First-principles data

When Cu replacing Zr (Cu_Zr) in m-ZrO2 (-2 charge state, S = 1/2, symmetry close to C1) is calculated with PBEsol on HSE06 geometries, the combined contribution of all copper atoms to the net spin magnetisation is 0.59 electrons, the combined contribution of all oxygen atoms to the net spin magnetisation is 0.38 electrons and the combined contribution of all zirconium atoms to the net spin magnetisation is 0.03 electrons.